First-principles data

Formula, Symmetry, Theory, RI at 589 nm (15° from the c axis), Refractive index along the b axis at 589 nm, Index of refraction at 16° to the a-axis for a wavelength of 589 nm
monoclinic LaTlK2F8, P2/m, r²SCAN shifted to the HSE06 gap, 1.54, 1.57, 1.57